Calculated properties

rev-vdW-DF2//PBE0-D3(BJ) run on gas-phase reaction Ru(CH3)Cp(CO)2 → RuCp(CO)2 + CH3 (remark: not checked against measurements) finished: reaction enthalpy at 298 K = 238.2 kJ mol⁻¹